Calculated properties

With HSE, we obtain for a Cu antisite on the Ga site (Cu<sub>Ga</sub>) in tetragonal Cu<sub>2</sub>GaAlSe<sub>4</sub> [I-42m] a double acceptor level (−1/−2) above E<sub>v</sub> of 0.71 eV and a double acceptor level (−1/−2) below E<sub>c</sub> of 0.65 eV.

Calculations on a vacancy on the Zr sublattice (V<sub>Zr</sub>) in orthorhombic-I ZrO<sub>2</sub> [Pbca] with HSE (remark: further charges may be stable) yield a double donor level (+2/+1) above E<sub>v</sub> of 1.06 eV, a double donor level (+2/+1) below E<sub>c</sub> of 4.32 eV, a donor level (+1/0) above E<sub>v</sub> of 1.33 eV and a donor level (+1/0) below E<sub>c</sub> of 4.05 eV.